{"compound": "Cs₆AgAu₂I₃", "space_group": "C2/m, no. 12", "method": "r²SCAN+rVV10", "number of electrons in occupied 5p states per Cs atom": 6.0, "mean energy of the filled cesium 5p states measured from the valence band edge [eV]": -8.55, "number of electrons in occupied 4d states per Ag atom": 10, "mean energy of the filled silver 4d states measured from the valence band edge [eV]": -2.73, "number of electrons in occupied 5d states per Au atom": 10, "mean energy of the filled gold 5d states measured from the valence band edge [eV]": -2.26}
{"compound": "ZrFe₂P₂", "space_group": "I4/mmm, no. 139", "method": "DFT-r2SCAN", "number of electrons in occupied 4d states per Zr atom": 3.2, "Zr 4d-band center vs. E_F (occupied states) [eV]": -3.36, "number of electrons in occupied 3d states per Fe atom": 7.1, "Fe 3d-band center vs. E_F (occupied states) [eV]": -2.31, "number of electrons in occupied 3p states per P atom": 3.5, "P 3p-band center vs. E_F (occupied states) [eV]": -5.82}